First-principles data

Compound	Case	Theory	Remark	¹⁷O quadrupolar coupling constant C_Q [MHz]
non-crystalline In–Ga–Zn oxide with [In]:[Ga]:[Zn] = 2:1:3	O atom (bonded to 3 In and 1 Zn; 3.15 Å from the defect) at an O vacancy (charge 0; the missing O was bonded to 2 In and 1 Zn; nearest metals In at 2.0 Å, Zn at 2.3 Å, In at 2.6 Å, Zn at 2.6 Å and In at 3.0 Å)	HSE06 on r2SCAN geometries	such values missed their lab check; a learned potential made the glass; it may ionize in a larger cell	3.06
amorphous oxide of Ga and Zn in the atomic ratio 5:1	O atom (bonded to 2 Ga and 1 Zn; 3.24 Å from the defect) at an O vacancy (charge +2; the missing O was bonded to 2 Ga and 1 Zn; nearest metals Ga at 1.8 Å, Zn at 2.4 Å, Ga at 2.5 Å, Ga at 3.2 Å and Ga at 3.5 Å)	LAK on r2SCAN geometries	such values missed their lab check; a learned potential made the glass	4.30
amorphous oxide of In and Zn in the atomic ratio 5:1	O atom (bonded to 2 In and 1 Zn at 1.93 to 2.14 Å), quenched structure 3, no defects	r2SCAN with semicore states	such values missed their lab check; a learned potential made the glass	4.54
amorphous oxide of In and Zn in the atomic ratio 1:3	O atom (bonded to 1 In and 3 Zn; 2.73 Å from the defect) at two interstitial H from a split H2 (charge 0; as one H on metal and a hydroxyl; the metals nearest to either H are Zn at 1.6 Å, Zn at 1.7 Å, Zn at 2.5 Å, Zn at 2.5 Å and In at 2.7 Å)	HSE06 on r2SCAN geometries	such values missed their lab check; a learned potential made the glass; includes a lasting rearrangement of the glass	-1.10
amorphous In-Ga oxide (In:Ga = 1:2)	O atom (bonded to 2 In and 2 Ga at 1.84 to 2.29 Å), defect-free, quenched sample 3	LAK on r2SCAN geometries	such values missed their lab check; a learned potential made the glass	-3.39
low-density amorphous InGaZnO4 (5.53 g/cm³)	O atom (bonded to 1 In, 1 Ga and 1 Zn; 3.30 Å from the defect) at an O vacancy with one H 2.7 Å away (charge -1; as H on metal; the missing O was bonded to 2 In and 1 Zn; the metals nearest to the vacant site are Zn at 1.7 Å, In at 1.7 Å, In at 2.3 Å, Zn at 3.2 Å and In at 3.3 Å)	LAK on r2SCAN geometries	such values missed their lab check; a learned potential made the glass; metals trap two of the electrons, and in HSE06 such forms are almost never as stable as charge +1	3.73
amorphous In-Ga oxide (In:Ga = 1:1)	O atom (bonded to 2 In and 2 Ga at 1.88 to 2.38 Å), defect-free, quenched sample 5	r2SCAN with semicore states	such values missed their lab check; a learned potential made the glass; the sign means little, as η is near 1	3.04
non-crystalline In–Ga–Zn oxide with [In]:[Ga]:[Zn] = 3:1:1	O atom (bonded to 2 In and 1 Ga; 3.06 Å from the defect) at an O vacancy with one H 3.6 Å away (charge -1; as H on metal; the missing O was bonded to 3 In; the metals nearest to the vacant site are Ga at 1.7 Å, In at 1.7 Å, In at 2.3 Å, In at 3.1 Å and In at 3.1 Å)	HSE06 on r2SCAN geometries	such values missed their lab check; a learned potential made the glass; it may ionize in a larger cell; metals trap two of the electrons, and in HSE06 such forms are almost never as stable as charge +1	5.23
non-crystalline In–Ga–Zn oxide with [In]:[Ga]:[Zn] = 2:3:1	O atom (bonded to 1 In, 1 Ga and 1 Zn at 1.84 to 2.06 Å), quenched structure 4, no defects	LAK on r2SCAN geometries	such values missed their lab check; a learned potential made the glass	5.14
non-crystalline In–Ga–Zn oxide with [In]:[Ga]:[Zn] = 3:2:1	O atom (bonded to 2 In and 2 Ga at 1.87 to 2.43 Å), quenched structure 3, no defects	r2SCAN with semicore states	such values missed their lab check; a learned potential made the glass	2.66
amorphous Ga-Zn oxide (Ga:Zn = 2:1)	O atom (bonded to 3 Ga; 3.50 Å from the defect) at interstitial H (charge -1; as a hydroxyl; nearest metals Ga at 2.4 Å, Ga at 2.5 Å, Ga at 2.6 Å, Ga at 2.8 Å and Zn at 3.0 Å)	LAK on r2SCAN geometries	such values missed their lab check; a learned potential made the glass; metals trap two of the electrons; includes a lasting rearrangement of the glass	4.83
non-crystalline In–Ga–Zn oxide with [In]:[Ga]:[Zn] = 1:4:1	O atom (bonded to 2 Ga and 2 Zn; 3.67 Å from the defect) at an O vacancy (charge 0; the missing O was bonded to 3 Ga and 1 Zn; nearest metals Ga at 1.4 Å, Ga at 1.8 Å, Ga at 2.4 Å, Zn at 2.5 Å and Ga at 3.7 Å)	LAK on r2SCAN geometries	such values missed their lab check; a learned potential made the glass	-2.22